Crystal; Space group; Case; Method; Remark; Result
Li2Se; Fdd2; -; hybrid DFT (HSE06); without LO-TO splitting; maximum zone-center phonon frequency (no LO-TO splitting) 427 1/cm
BaLaS2F; P4/nmm; +1% biaxial strain in the (100) plane; TM; -; calculated E_g 0.58 eV
HfZrSe2Te2; C2/m; (100) biaxial strain, ε = -2.4%; MS-PBEl; -; N(E) within ~0.2 eV of E_F 0.173 states/eV per atom
SrAu2Si2; I4/mmm; -; hybrid DFT (HSE06); doubtful: it includes the strain energy of another functional's geometry; E_f -0.47 eV/atom
SrMg2P2; P-3m1; -; DFT (LDA); -; average volume per atom 22.3 Å³ per atom
ScAlN2; P4mm; -; DFT (PBEsol); -; lowest zone-center optical phonon frequency (negative if imaginary) 141.5 1/cm
InAl4P5; Imm2; applied [100]–[001] shear of +4.5%; DFT (PBEsol); -; calculated E_g 1.20 eV
KCuS; Cmcm; -; DFT (r2SCAN); -; calculated E_g 0.85 eV